First-principles data

Calculations on BeSe2Zn (P-4m2) with r2SCAN+rVV10 yield an E_f of -0.86 eV/atom.
With HSEsol, we obtain for As16BiSn8Zn7 (I-4) an E_f of -0.16 eV/atom.
With r²SCAN, we obtain for Ca8NaO50Si10SmTi10 (P1) an E_f of -3.30 eV/atom.
With r²SCAN, we obtain for Al10O16Zn (R3m) an E_f of -3.17 eV/atom.
Calculations on Br5HgTl3 (I4/mcm) with HSEsol yield an E_f of -0.77 eV/atom.
With r²SCAN, we obtain for O3OsSr (Pnma) an E_f of -1.95 eV/atom.
Calculations on Br8Mg3Na2 (R-3m) with r²SCAN yield an E_f of -1.73 eV/atom.
Calculations on La4MgMo2O12 (C2/m) with r2SCAN+U yield an E_f of -3.06 eV/atom.
Calculations on Ba2Ga5Pt3 (Ibam) with r²SCAN yield an E_f of -0.79 eV/atom.
With r²SCAN, we obtain for AuFe3Sc2 (R-3m) an E_f of -0.26 eV/atom.
With r²SCAN, we obtain for Ge24PtSc4V23 (C2) an E_f of -0.46 eV/atom.
Calculations on Ba8Cr7F40Sb (P1) with r2SCANh yield an E_f of -3.65 eV/atom.